First-principles data

Q: What does MACE-MPA-0 (machine-learned potential) give for tetragonal CoRh₈(110) (space group I4/mmm, No. 139) (11.3 Å film) (remark: not the ground state)?
A: The γ_surf is 2.30 J/m².

Q: What does DFT-LDA give for tetragonal MoV₂(110) (space group I4/mmm, No. 139) (8.5 Å film) (remark: doubtful: it includes the strain energy of another functional's geometry)?
A: The γ_surf is 2.98 J/m².